First-principles data

a search for hops corrected in HSE06 (with a learned potential, which alone relaxed some or all structures) gives SnVO₄ (P1̄) (ion: H, by: interstitial, directions: 3) a HSE06-calculated migration energy Em for 3D diffusion of H_i of 1.518 eV.
a search for hops corrected in HSE06 (with a learned potential, which alone relaxed some or all structures) gives LiNbO3-type ZnSnO₃ a HSE06-calculated migration energy Em for 3D diffusion of H_i of 0.861 eV.
a search for hops corrected in HSE06 (with a learned potential, which alone relaxed some or all structures) predicts that Na₂Ca₃Si₃O₁₀ (C2/c) has a HSE06-calculated migration energy Em for 3D diffusion of H_i of 0.796 eV.
a search for hops corrected in HSE06 (with a learned potential, which alone relaxed some or all structures) predicts that orthorhombic GdMn₂O₅ has a HSE06-calculated migration energy Em for 3D diffusion of H_i of 1.025 eV.